Computed values

## anhydrite (CaSO4) in Cmcm, No. 63
r2SCAN+rVV10 results
lattice thermal conductivity in its best direction at 300 K by the Boltzmann equation in r2SCAN: 6.36 W/(m K)

## orthorhombic Sr2Ge in Pnma, No. 62
r2SCAN results
lattice thermal conductivity in its best direction at 300 K by the Boltzmann equation in r2SCAN: 1.26 W/(m K)